Simulation summary

r2SCAN meta-GGA gives a (1 0 0)-oriented As2CuY surface (P4/nmm, tetragonal) (slab thickness = 3.9 Å) a work function of 4.34 eV.
DFT (PBEsol) predicts that a (1 1 0)-oriented rock salt LuS surface (Fm-3m, cubic) (slab thickness = 9.4 Å) has a work function of 3.17 eV.
r2SCAN meta-GGA predicts that a (11-20)-oriented AgHg2InY4 surface (R-3m, rhombohedral) (slab thickness = 7.8 Å) has a work function of 3.69 eV.
PBE+rVV10L gives a (0 0 1)-oriented NTi surface (slab thickness = 17.0 Å) a work function of 3.06 eV. In the lab, NTi (Fm-3m) shows a work function of 4.7 eV.
DFT (PBE) gives the (11-20) surface of ScVC2 (R-3m) (6.1 Å film) a work function of 3.35 eV.
rSCAN gives a (11-20)-oriented CGe2Si surface (R3m, rhombohedral) (slab thickness = 5.3 Å) a work function of 4.70 eV.
DFT-LDA predicts that a thin film exposing the (10-10) face of CNb2 (approximately 8 Å thick, with Ta on the outermost Nb sites) has a work function of 3.50 eV.
DFT (PBEsol) predicts that a (1 1 0)-oriented IrRu surface (P4/mmm, tetragonal) (slab thickness = 9.6 Å) has a work function of 5.48 eV.